Simulation summary

[DFT (r2SCAN)] Ni₃SrZn₆ (space group R3m, #160): colour CIELAB (L*) = 80, colour CIELAB (a*) = 1, colour CIELAB (b*) = -1, colour CIELAB (C*) = 2
[DFT (r2SCAN)] Ga₅RhSc₃ (space group P6̄2m, #189): colour CIELAB (L*) = 78, colour CIELAB (a*) = -2, colour CIELAB (b*) = 3, colour CIELAB (C*) = 3
[DFT (r2SCAN)] Ca2Pt3Si (space group P63/mmc): colour CIELAB (L*) = 78, colour CIELAB (a*) = -1, colour CIELAB (b*) = 9, colour CIELAB (C*) = 9
[DFT (r2SCAN)] AlLaSi (space group I4₁md, #109): colour CIELAB (L*) = 73, colour CIELAB (a*) = 4, colour CIELAB (b*) = 1, colour CIELAB (C*) = 4
[DFT (r2SCAN)] AlAu₂Mg (space group P4/mmm, #123): colour CIELAB (L*) = 94, colour CIELAB (a*) = -1, colour CIELAB (b*) = 2, colour CIELAB (C*) = 2
[DFT (r2SCAN)] Au₂GeSiY₂ (space group P3m1, #156): colour CIELAB (L*) = 82, colour CIELAB (a*) = -2, colour CIELAB (b*) = 10, colour CIELAB (C*) = 10
[DFT (r2SCAN)] BaSiZn (space group P6₃/mmc, #194): colour CIELAB (L*) = 65, colour CIELAB (a*) = 10, colour CIELAB (b*) = -3, colour CIELAB (C*) = 10
[DFT (r2SCAN)] GaGe₂NiY (space group Cmmm, #65): colour CIELAB (L*) = 76, colour CIELAB (a*) = -1, colour CIELAB (b*) = 1, colour CIELAB (C*) = 1
[DFT (r2SCAN)] Ga₃Sc (space group P6₃/mmc, #194): colour CIELAB (L*) = 85, colour CIELAB (a*) = -3, colour CIELAB (b*) = 1, colour CIELAB (C*) = 3
[DFT (r2SCAN)] Cu₃Pd₃Sc₂ (space group Pmmm, #47): colour CIELAB (L*) = 79, colour CIELAB (a*) = -3, colour CIELAB (b*) = 0.00, colour CIELAB (C*) = 3
[DFT (r2SCAN)] SrCaAl2 (space group Amm2): colour CIELAB (L*) = 75, colour CIELAB (a*) = 1, colour CIELAB (b*) = 5, colour CIELAB (C*) = 6
[DFT (r2SCAN)] CuMgPd₂ (space group I4/mmm, #139): colour CIELAB (L*) = 82, colour CIELAB (a*) = 1, colour CIELAB (b*) = 6, colour CIELAB (C*) = 6